| compound | case | method | remark | energy above the average of the two neighbouring charge states (positive values indicate a form that is never stable) [eV] |
|---|---|---|---|---|
| amorphous InGaZnO4 of low density (4.75 g/cm³) | O vacancy holding one H (charge 0; as H on metal; the missing O was bonded to 2 In and 1 Ga; nearest metals Ga at 1.7 Å, In at 1.9 Å, Ga at 3.3 Å, In at 3.4 Å and Zn at 3.7 Å) | HSE06 | not checked against measurements; a learned potential made the glass | 0.09 |